DFT results

As measured, bulk ThSe (Fm-3m) has a band gap of 0 eV (a metal, no gap). HSEsol gives the (110) surface plane of B2 ThSe (15.3 Å film) a calculated bandgap of 0.0 eV.
Experiment gives bulk BaBi2O6 (PbSb2O6 type, P-31m) a band gap of 1.93 eV. N12-SX gives the (11$\bar{2}$0) surface plane of trigonal BaBi$_2$O$_6$ (space group P$\bar{3}$1m, no. 162) (5.6 Å film) a calculated bandgap of 3.0 eV.
r2SCAN meta-GGA predicts that cubic Fr2KAlCl6(110) (space group Fm-3m, no. 225) (15.0 Å film) has a calculated bandgap of 4.8 eV.
DFT (PBEsol) gives tetragonal HfGeO$_4$ (space group P$\bar{4}$2$_1$m, no. 113) a calculated bandgap of 2.5 eV.
optB88-vdW gives the (100) surface plane of tetragonal Li$_3$NbO$_4$ (space group I4/mmm, no. 139) (6.1 Å film) a calculated bandgap of 1.9 eV.
r²SCAN+SOC gives the (010) surface plane of monoclinic NbMo$_5$ (space group C2/m, no. 12) (6.7 Å film) a calculated bandgap of 0.0 eV.
HSE06 hybrid DFT predicts that cubic W$_6$PdIr (space group Pm$\bar{3}$, no. 200) has a calculated bandgap of 0.0 eV.
r²SCAN+D3(BJ) gives an isolated sheet of monoclinic ordered W$_{0.5}$Mo$_{0.5}$S$_{1.5}$Se$_{0.5}$ (space group Cm, no. 8) (5 layers) a calculated bandgap of 0.0 eV.
HSE12s predicts that rhombohedral SrZrPI (space group R3m, no. 160) has a calculated bandgap of 0.0 eV.
r²SCAN+rVV10 gives the (11$\bar{2}$0) surface plane of trigonal KMnVF$_6$ (space group P312, no. 149) (5.5 Å film) a calculated bandgap of 1.8 eV.
Measurements on HgTe (F-43m) find a band gap of 0.0 eV (300 K). SOGGA11-X predicts that monoclinic HgTe (space group Cm, no. 8) has a calculated bandgap of 1.4 eV.
B3LYP predicts that orthorhombic Si$_2$As$_2$O (space group Cmc2$_1$, no. 36) has a calculated bandgap of 2.4 eV.
r2SCAN meta-GGA gives the (001) surface plane of tetragonal TiPd$_2$ (space group I4/mmm, no. 139) (4.3 Å film) a calculated bandgap of 0.0 eV.
HSE06 hybrid DFT predicts that the (0001) surface plane of rhombohedral Fe$_4$CoAl$_2$ (space group R$\bar{3}$m, no. 166) (17.3 Å film) has a calculated bandgap of 0.0 eV.
HSE06 hybrid DFT predicts that the (100) surface of AgPbSeF (space group P4/nmm) (6.1 Å film) has a calculated bandgap of 1.2 eV.
HSE06 hybrid DFT predicts that a (100)-oriented slab of Zr$_2$Ni$_2$Sb (about 10 Å thick (on the ordered crystal's own axes), with Cu for the outermost Ni) has a calculated bandgap of 0.0 eV.